Calculated properties

formula  symmetry  method  assured DOS mass m$_{d}$* for electrons from HSE06 [m_0]  smallest vertical energy difference, up to 5 eV, between the electron band and the next band near the conduction band edge in HSE06 [eV]  limited electron density-of-states effective mass (HSE06) [m_0]
rhombohedral LiBeSb  R3m, no. 160  hybrid DFT (HSE06)  2.01  0.03  2.01